Calculated properties

Within r2SCAN+rVV10, Ge(100)-(2×1) with one Cl on each dimer atom and adsorbed CF2 (molecularly adsorbed at 0.78 per nm²) (remark: distant slab atoms move, so it may depend on the cell's size; at best metastable, as a reacted form is lower in r2SCAN+rVV10; a bond of the surface opens) is found to have a shortest bond length between an C atom of the adsorbate and an Ge atom of the surface of 2.09 Å and a largest Δd(C-F) on adsorption of 0.078 Å.

Within r2SCAN+rVV10, CH2 adsorbed on Si0.5Ge0.5(100)-(2×1), with one H on each dimer atom (coverage 0.82 per nm², intact) (remark: one random arrangement of the alloy; at best metastable, as a reacted form is lower in r2SCAN+rVV10; a bond of the surface opens) is found to have a shortest bond length between an C atom of the adsorbate and an Ge atom of the surface of 1.99 Å, a shortest bond length between an C atom of the adsorbate and an Si atom of the surface of 1.89 Å and a largest Δd(C-H) on adsorption of 0.018 Å.